Simulation summary

1. HfLi2Br6 (P-31m): HSE06 computed minimum direct band gap 4.44 eV, computed band-gap energy (incl. SOC) 4.13 eV, computed SOC-corrected minimum direct gap 4.23 eV
2. SnNi6La12 (Im-3): r²SCAN avg. Bader charge (La) 0.90 e, avg. Bader charge (Ni) -1.39 e, avg. Bader charge (Sn) -1.94 e
3. MnSeO4 (Pnma): r²SCAN+U shifted to the HSE06 gap long-wavelength refractive index 1.79, high-frequency relative permittivity 3.20, RI at 589 nm 1.82, optical anisotropy Δn in the long-wavelength limit 0.014, birefringence value (Δn) at λ = 589 nm 0.011, reciprocal dispersive power 35
4. Pb2AsF10H (P-1): r²SCAN+rVV10 As 4p PDOS per atom integrated over occupied states 0.9, VBM-referenced center of mass of the occupied As 4p partial DOS -6.36 eV, H 1s PDOS per atom integrated over occupied states 0.3, VBM-referenced center of mass of the occupied H 1s partial DOS -6.45 eV, F 2p PDOS per atom integrated over occupied states 5.6, VBM-referenced center of mass of the occupied F 2p partial DOS -3.09 eV
5. YRhSb (Pnma): r²SCAN real dielectric function ε1(633 nm) 5.5, imaginary part of the relative permittivity at 633 nm 13
6. Zr2Mg4Sc (I4/mmm): r²SCAN Mg–Mg nearest-neighbor distance 3.13 angstrom, Zr–Zr nearest-neighbor distance 3.16 angstrom, Sc–Sc nearest-neighbor distance 3.19 angstrom
7. Ag5PSe6 (C2/m): r²SCAN Vzz at the P nucleus 0.40 ×10²¹ V/m², (Vxx − Vyy)/Vzz at the P site 0.09
8. inverse Heusler NiMn2Ge: r²SCAN magnetization 0.11 T, spin polarisation at the Fermi level -12 %
9. AgRh2B (P-3m1): r²SCAN average QTAIM atomic volume of Rh 15.1 Å³, average QTAIM atomic volume of Ag 16.9 Å³, average QTAIM atomic volume of B 5.8 Å³
10. C15H15Cl2N3O4 (P-1): r²SCAN+rVV10 energy separation ΔE to the next valence band 0.02 eV
11. V4CAs2 (Pbam): r²SCAN compression modulus 156 GPa
12. Ca6MgIn5 (Cmmm): r²SCAN interband imaginary permittivity ε″ at 0.5 eV 39, interband imaginary permittivity ε″ at 0.75 eV 15, interband imaginary permittivity ε″ at 1 eV 11, interband imaginary permittivity ε″ at 1.25 eV 13, interband imaginary permittivity ε″ at 1.5 eV 15, interband imaginary permittivity ε″ at 2 eV 13
13. Ru2MgSi2 (P4/mbm): r²SCAN interband imaginary permittivity ε″ at 0.5 eV 55, interband imaginary permittivity ε″ at 0.75 eV 25, interband imaginary permittivity ε″ at 1 eV 29, interband imaginary permittivity ε″ at 1.25 eV 19, interband imaginary permittivity ε″ at 1.5 eV 17, interband imaginary permittivity ε″ at 2 eV 13
14. BiAgO2 (C2/m): r²SCAN shear modulus 12.6 GPa, elastic modulus 34.8 GPa, Poisson's coefficient ν 0.38, ρ 7.84 g/cm3, incompressibility K 44.9 GPa, universal elastic anisotropy index 10
15. Ga2Au3Ca3 (Cmcm): r²SCAN dNN(Au–Ga) 2.58 angstrom, dNN(Ca–Au) 3.06 angstrom, dNN(Ca–Ga) 3.14 angstrom
16. MnRh3Ga4 (P4/mmm): r²SCAN Ga 4p PDOS per atom integrated over occupied states 2.1, DOS-weighted average of E − EF over occupied Ga 4p states -4.54 eV